Computed values

1. Ba5Al5Sn [P-6m2], Ga substituting for Al (4-fold site), 1 in 20: DFT (PBEsol) substitution energy -0.3 eV
2. gamma-Nb5Si3, silicon-site platinum (Pt(Si)), 1 in 12: PET-OMat-S (machine-learned potential) substitution energy 0.5 eV
3. YAlO3 [Pnma, orthorhombic], oxygen-site carbon (C(O)) (5-fold site), 1 in 24: HSE06 hybrid DFT substitution energy 9.4 eV
4. ordered InP0.5As0.5 [Cm, monoclinic], indium-site magnesium (Mg(In)) (site 1 of 8), 1 in 16: r²SCAN+rVV10 (remark: doubtful: it includes the strain energy of another functional's geometry) substitution energy 0.2 eV
5. delafossite AgInO2 [R-3m, rhombohedral], indium-site arsenic (As(In)), 1 in 7: HSE06 hybrid DFT (remark: doubtful: it includes the strain energy of another functional's geometry) substitution energy 2.5 eV
6. VCo2Si3 [R3m, rhombohedral], cobalt-site nickel (Ni(Co)) (next to 7 Si and 1 V), 1 in 8: DFT (PBEsol) substitution energy -0.1 eV
7. kesterite Cu2ZnGeS4 [I-4, tetragonal], germanium-site gallium (Ga(Ge)), 1 in 4: HSE06 hybrid DFT (remark: doubtful: it includes the strain energy of another functional's geometry) substitution energy -0.1 eV
8. Sr3Au2 [R-3, rhombohedral], gold-site indium (In(Au)), 1 in 12: PET-MAD-S 1.6 (machine-learned potential) substitution energy 0.8 eV
9. Rh3Zn [I4/mmm, tetragonal], zinc-site indium (In(Zn)), 1 in 8: MACE-MPA-0 (machine-learned potential) substitution energy 0.2 eV
10. LaPdCd [P31m, trigonal], palladium-site gold (Au(Pd)) (next to 3 Cd and 6 La), 1 in 9: r²SCAN+SOC (remark: doubtful: it includes the strain energy of another functional's geometry) substitution energy -0.1 eV
11. delta-Pd2Al3, aluminum-site tungsten (W(Al)) (6-fold site), 1 in 18: HSE06 hybrid DFT substitution energy 4.9 eV
12. hexagonal InGaO3 [P63/mmc], P substituting for Ga, 1 in 6: HSE06 hybrid DFT substitution energy 3.8 eV
13. Cs2ThBrI5 [I4mm], Rb substituting for Cs, 1 in 8: HSE06 hybrid DFT substitution energy 0.3 eV
14. MgSb2P2O10 [P1, triclinic], phosphorus-site carbon (C(P)) (site 1 of 2), 1 in 6: r2SCAN meta-GGA substitution energy 5.1 eV
15. TaIrZn2 [F-43m, cubic], zinc-site aluminum (Al(Zn)) (next to 4 Ir and 4 Zn), 1 in 16: DFT-LDA (remark: doubtful: it includes the strain energy of another functional's geometry) substitution energy -0.6 eV
16. FeCo2 [P-3m1, trigonal], iron-site ruthenium (Ru(Fe)), 1 in 12: DFT (PBEsol) substitution energy 0.8 eV
17. MnAl12 [Im-3, cubic], aluminum-site indium (In(Al)), 1 in 24: DFT-LDA (remark: doubtful: it includes the strain energy of another functional's geometry) substitution energy 0.7 eV
18. LaGe2TaO8 [I-4, tetragonal], germanium-site indium (In(Ge)) (site 1 of 2), 1 in 4: r²SCAN+rVV10 substitution energy 1.4 eV
19. NbSn4S8Se2 [P-3m1], Sb substituting for Sn (next to 3 S and 3 Se), 1 in 16: r²SCAN+D3(BJ) substitution energy 1.1 eV
20. CoPd3Ni4 [C2/m, monoclinic], cobalt-site iron (Fe(Co)), 1 in 4: MACE-MPA-0 (machine-learned potential) substitution energy -0.4 eV
21. HfZrMoN3 [P63mc, hexagonal], molybdenum-site tin (Sn(Mo)), 1 in 8: N12 (remark: doubtful: it includes the strain energy of another functional's geometry) substitution energy 2.7 eV
22. chalcopyrite CuInS2, indium-site niobium (Nb(In)), 1 in 8: HSE06 hybrid DFT (remark: doubtful: it includes the strain energy of another functional's geometry) substitution energy 0.3 eV
23. Sb2AsS2 [C2/m, monoclinic], antimony-site niobium (Nb(Sb)) (3-fold site), 1 in 12: HSE06+D3(BJ) substitution energy 0.5 eV
24. Li2InAlSe4 [I-42m], Ge substituting for In, 1 in 4: DFT (PBEsol) substitution energy 1.3 eV
25. La2BiTe [R-3m], P substituting for Te, 1 in 7: rev-vdW-DF2 (remark: doubtful: it includes the strain energy of another functional's geometry) substitution energy 0.1 eV
26. In7P2Sb5 [P1, triclinic], antimony-site tellurium (Te(Sb)) (site 5 of 5), 1 in 10: HSE06 hybrid DFT (remark: doubtful: it includes the strain energy of another functional's geometry) substitution energy 0.2 eV
27. MgCdZn2Te4 [Amm2, orthorhombic], zinc-site mercury (Hg(Zn)), 1 in 8: DFT (PBEsol) substitution energy 0.5 eV
28. double perovskite Ca2NiWO6, nickel-site platinum (Pt(Ni)), 1 in 4: optPBE-vdW (remark: doubtful: it includes the strain energy of another functional's geometry) substitution energy 2.7 eV
29. 6R-CaSi2 [R-3m], Sc substituting for Ca, 1 in 8: SevenNet-0 (machine-learned potential) substitution energy -0.1 eV
30. Cr3Ir [Pm-3n, cubic], iridium-site platinum (Pt(Ir)), 1 in 8: PET-OMAD-S (machine-learned potential) substitution energy 0.1 eV
31. Sb2Se2Te [R3m, rhombohedral], antimony-site iridium (Ir(Sb)) (next to 6 Se), 1 in 14: HSE06 hybrid DFT (remark: doubtful: it includes the strain energy of another functional's geometry) substitution energy 0.1 eV
32. L12 Fe3Ge, germanium-site cobalt (Co(Ge)), 1 in 8: SevenNet-l3i5 (machine-learned potential) substitution energy 0.6 eV